DFT results

We ran r2SCAN meta-GGA on an O atom (bonded to 3 In and 1 Zn; 3.59 Å from the defect) at an O vacancy with one H 2.9 Å away (charge -1; as H on metal; the missing O was bonded to 2 In, 1 Ga and 1 Zn; the metals nearest to the vacant site are In at 1.4 Å, Ga at 1.7 Å, In at 2.5 Å, Zn at 2.5 Å and In at 3.6 Å) in amorphous oxide with a metal composition of In:Ga:Zn = 3:1:1 (remark: such values missed their lab check; a learned potential made the glass; metals trap two of the electrons, and in HSE06 such forms are almost never as stable as charge +1; the sign means little, as η is near 1) and found that its quadrupole coupling C_Q of ¹⁷O is 2.67 MHz and its field-gradient asymmetry η is 0.94.
We ran r²SCAN+rVV10 on the reaction ZrI* + F* + SiI4(g) → ZrI2* + SiFI3(g) at a top Zr atom (originally bonded to 6 F) on ZrF<sub>4</sub> (amorphous) (1.39 nm² slab cell) (remark: not checked against measurements; one site of one small amorphous model) and found that its reaction energy of the ligand's uptake is 0.18 eV.
We ran PBEsol on HSE06 geometries on a Ti atom occupying an Al lattice site in wurtzite AlN (charge -1, spin 1, about C3v symmetry, nucleus: Al with 4 N at 1.83 to 1.90 Å, 3.15 Å from the atom with the most spin, mean of 6 alike) and found that its quadrupole coupling eQVzz/h of ²⁷Al is -3.81 MHz and its net spin on the atom (in its Voronoi cell) is 0.014 electrons.
When SiH<sub>3</sub>CH<sub>2</sub>CHCH<sub>2</sub>(ads) → CH<sub>2</sub>CHCH<sub>2</sub>(ads) + SiH<sub>3</sub>(ads) on mixed-terminated (Co/Si) CoSi<sub>2</sub>(110) is calculated with optB88-vdW//rev-vdW-DF2 (remark: the same calculation in rev-vdW-DF2 missed its lab check; the path may rise further; it probably has a faster way to split; only an estimate, as no saddle converged), the activation barrier from the adsorbed reactant is 1.23 eV and the energy of the transition state relative to the gas-phase reactant is -0.25 eV.
When one impact of a neutral 25 eV Ar atom on silicon (111) terminated atop every surface silicon atom by hydrogen, with 7.8 hydrogen per nm² exchanged for bromine (0° incidence (along the normal), aimed 0.1 Å from the top Si atom, passing an Br 2.2 Å above the top at 0.10 Å and an Si at the top at 0.10 Å, slab temperature 0 K, at the time the force on the projectile peaks) is calculated with PBEsol on r²SCAN geometries (remark: not checked against measurements; one trajectory, not a mean), the potential energy (relative to the slab at rest and the projectile far away) is 16.96 eV.
When the gas-phase insertion Ta(CH3)3Cl2 + SiHCl → Ta(SiHClCH3)(CH3)2Cl2 is calculated with r²SCAN-D4//ωB97X-D3(BJ) (remark: the same calculation in ωB97M-V missed its lab check on transition metals' reaction enthalpies), the reaction enthalpy at 298 K is -220.0 kJ/mol.
We ran r²SCAN molecular dynamics on the recoil ejection of H from the surface of (-111) surface of monoclinic HfO<sub>2</sub>, originally clean, then dosed with 0.8 HBr per nm² (H coordinated to 1 O of the surface, topmost atom 0.39 Å higher, H kicked straight out along the normal, lateral cell area 1.31 nm², 0 K) (remark: not checked against measurements) and found that its outward kinetic energy left to the H once it has escaped (estimated after a recoil of 5.704 eV) is 0.12 eV and its outward kinetic energy left to the H once it has escaped (estimated after a recoil of 7.562 eV) is 2.15 eV.
When a surface Ga atom (bonded to 3 O, and to S of the adsorbate; level with the adsorbate-free surface's top heavy atom; one of 2 alike) beside reacted H2S (split into SH (on Ga) and H (on O)) on bare (010) face of beta-Ga<sub>2</sub>O<sub>3</sub> (θ = 0.73 nm⁻²) is calculated with PBEsol ΔSCF on r²SCAN+rVV10 geometries (remark: its lab check passed, but had no case like this; the surface is metastable, as it has a lower form; other products may be lower), the core-level Ga 2p3/2 binding-energy shift (relative to the substrate's own line) is 0.00 eV.
We ran DD-PBE0 on HSE06 geometries on Zr on Si's site next to interstitial K in alpha-quartz SiO2 (P3221) (charge 0, spin 1/2, about C1 symmetry, nucleus: Zr with 4 O at 1.98 to 2.03 Å, part of the defect and with the most spin) (remark: this charge is never the stable one) and found that its net spin on the atom (in its Voronoi cell) is 0.717 electrons.
When the Ge-H pair (Ge<sub>Y</sub>–H<sub>i</sub>) in cubic Y<sub>2</sub>O<sub>3</sub> (charge -1, spin 1/2, on the Y site with 6 O at a mean 2.28 Å, about C1 symmetry, nucleus: O with 1 H at 0.99 Å and 3 Y at 2.28 to 2.38 Å, 3.23 Å from the atom with the most spin) is calculated with r²SCAN on HSE06 geometries (remark: this charge is never the stable one), the quadrupole coupling eQVzz/h of ¹⁷O is -6.99 MHz and the net spin on the atom (in its Voronoi cell) is 0.041 electrons.
We ran PW6B95-D3(BJ)//ωB97X-D3(BJ) on the gas-phase protolysis Al(CH3)2(OH) + H2O → Al(CH3)(OH)2 + CH4 and found that its reaction enthalpy at 298 K is -142.6 kJ/mol.
We ran r²SCAN+rVV10 on the band of the scissor of CH2 bonded to two C (mixed with the bend of CH bonded to two C and Ru; 2 modes per cell) at the reacting site after the step Ru(chd)(CO)3 → Ru(chd)(CO)2* + CO (chd = 1,3-cyclohexadiene) on (0001)-oriented α-Al<sub>2</sub>O<sub>3</sub> with a hydroxylated surface (15.3 bridging OH sites/nm²) (1.4 nm² per periodic cell) (remark: such values missed their lab check in r2SCAN+rVV10; the product may have lower forms) and found that its harmonic wavenumber of the band's lowest mode is 1477 cm-1 and its harmonic wavenumber of the band's highest mode is 1498 cm-1.
We ran DD-PBE0 on HSE06 geometries on the B-P pair (B<sub>C</sub>–P<sub>Si</sub>) in 3C-SiC (F-43m) (3C polytype, charge +1, spin 1/2, about Cs symmetry, nucleus: Si with 3 C at 1.87 to 1.90 Å and 1 B at 2.01 Å, 2.01 Å from the atom with the most spin, mean of 2 alike) (remark: probably depends on the cell's size) and found that its net spin on the atom (in its Voronoi cell) is 0.063 electrons.
We ran DD-r²SCAN + one-dimensional multiphonon theory with HSE06 coupling on a Fe atom occupying a Ti lattice site in rutile TiO<sub>2</sub> (P4<sub>2</sub>/mnm) (spin-polarized, total moment 4 μB at charge state 0 and 5 μB at charge state -1) (remark: depends on the cell's size; from an extrapolated curve; such values missed their lab check badly, and real capture can be far faster) and found that its direct multiphonon capture cross-section at 300 K (electron capture at charge 0) is 3e-21 cm².
When solid Sc(C5H4SiMe3)3 (C5H4SiMe3 has SMILES C[Si](C)(C)c1cc[cH-]c1) (molecular crystal, space group Pbca, 8 formula units per primitive cell, hypothetical packing copied from the Lu analogue) is calculated with rev-vdW-DF2, the mean Sc-C bond length is 2.588 Å, the shortest intermolecular C-H contact is 2.70 Å, the shortest intermolecular H-H contact is 2.15 Å and the shortest intermolecular C-C contact is 3.49 Å.
We ran LAK on r²SCAN geometries on wurtzite CdSe (P63mc) with Al on 1.39% of the Cd sites (2.4×10²⁰ cm⁻³) (periodic array of neutral dopants, at the undoped r2SCAN+rVV10 lattice, no spin-orbit coupling) (remark: not checked against measurements) and found that its calculated band gap of the undoped host is 1.469 eV.
We ran LAK on r²SCAN geometries on a Ga atom (bonded to 4 O; 3.64 Å from the defect) at interstitial H (charge -1; as H on metal; nearest metals Zn at 1.6 Å, Zn at 1.7 Å, Ga at 2.8 Å, Ga at 3.3 Å and Zn at 3.4 Å) in amorphous Ga-Zn-O with Ga:Zn = 1:1 (remark: such values missed their lab check; a learned potential made the glass; usually not the lowest form at this charge; includes a lasting rearrangement of the glass; the sign means little, as η is near 1) and found that its quadrupole coupling C_Q of ⁷¹Ga is -12.7 MHz.
We ran TASK on r²SCAN geometries on F-43m BP with [C_P] = 1.3×10²¹ cm⁻³ (3.12% of P sites) (regularly spaced neutral dopants, constrained to the pristine r2SCAN cell, no SO coupling) (remark: not checked against measurements) and found that its Fermi level below the valence band edge is 0.398 eV and its Fermi level below the conduction band edge is 1.875 eV.
When the reaction Ni(iPr-dad)2(g) + Al(CH3CH(CH2)CH3)3(g) → NiAl(s) + 2 iPr-dad(g) + 3 CH3C(CH2)CH3(g) + 3/2 H2(g) (iPr-dad: 1,4-diisopropyl-1,4-diazabutadiene) is calculated with RPBE//rev-vdW-DF2 (remark: this method missed its lab check, putting depositions too far uphill), the electronic reaction energy is -0.20 eV, the reaction free energy with each gas at 1 bar (200 °C) is -4.22 eV, the reaction free energy with each gas at 1 bar (300 °C) is -4.95 eV and the reaction free energy with each gas at 1 bar (400 °C) is -5.68 eV.
When the reaction O-H* + O-AlEt2* → (O)2AlEt* + C2H6 (later ligand exchange; following O-H* + AlEt3 → O-AlEt2* + C2H6; the grafted Al is bonded to one O and one OH of the surface) on hydroxylated (0001) surface of hexagonal La<sub>2</sub>O<sub>3</sub> with 10.0 OH groups per nm² (in-plane supercell area 1.20 nm²) is calculated with HSE06-D3(BJ)//r²SCAN+rVV10 (remark: r2SCAN+rVV10 missed its lab check on barriers; may be largely strain; other bonds change too), the activation barrier is 1.10 eV and the reverse barrier (from the adsorbed products) is 1.93 eV.
We ran RPBE on Hf at the Σ7 symmetric tilt grain boundary with [0001] tilt axis and (21-30) boundary plane in hcp Ru (one impurity atom per 0.61 nm²) (remark: only its sign in r2SCAN was checked against measurements; the host has moments that may be an artifact) and found that its Rice-Wang change in the work of separation per solute atom (negative if embrittling) (solute left where the cleavage finds it) is 0.61 eV.
We ran HSE06-D3(BJ)//r²SCAN+rVV10 with a ωB97M-V cluster correction on the reaction PCl3(g) → PCl2* + Cl* (dissociative adsorption) at two bonded surface atoms (bare Ge and bare Ge) on otherwise hydrogen-covered germanium (110) surface (in-plane supercell area 1.36 nm²) (remark: not checked against measurements) and found that its adsorption energy before reaction (negative if bound) is -0.59 eV and its reaction energy (from the separated reactants to the product) is -2.44 eV.
We ran TASK on a (V_O + 2H) defect near the interface of HfO<sub>2</sub> with the Si(001) substrate (1.1 Å deep in a-HfO<sub>2</sub> from interface 1 (top (001) surface of Si)) (remark: one site in one model; one charge is only metastable; the same calculation in HSE06 missed its lab check) and found that its transition level above valence band of Si (+2/+1) is 1.74 eV and its transition level above valence band of Si (+1/0) is -0.37 eV.
We ran LAK on r²SCAN geometries on a Zn atom (neighbours O at 1.93, 1.93, 1.95 and 2.07 Å; nearest metal Zn at 2.71 Å; 2.78 Å from the defect) at interstitial H (charge +1; as a hydroxyl; nearest metals In at 2.7 Å, In at 2.8 Å, Zn at 2.8 Å, Zn at 2.8 Å and Ga at 3.1 Å) in amorphous In-Ga-Zn oxide (In:Ga:Zn = 2:1:3) (remark: such values missed their lab check; a learned potential made the glass; includes a lasting rearrangement of the glass; the sign means little, as η is near 1) and found that its quadrupole coupling C_Q of ⁶⁷Zn is -11.2 MHz and its field-gradient asymmetry η is 0.90.